PBE0-D3(BJ) on r2SCAN+rVV10 geometries gives one Cl2 molecule in low-density amorphous SiO₂ (at one cell's lowest site, centred 3.24 Å from the nearest atom of the undisturbed glass, closest contact Cl to O 3.18 Å) (remark: not checked against measurements; the glass is a bond-switching model) a solution energy (from the free gas, negative if bound) of -0.46 eV.
HSE06 on r2SCAN geometries gives an O atom (bonded to 2 Ga and 1 Zn; 3.70 Å from the defect) at interstitial H (charge +1; as a hydroxyl; nearest metals Ga at 2.4 Å, Ga at 2.5 Å, Zn at 2.7 Å, Ga at 3.0 Å and Ga at 3.1 Å) in am-InGaZnO₄ (remark: such values missed their lab check; a learned potential made the glass) a quadrupole coupling C_Q of ¹⁷O of 5.67 MHz.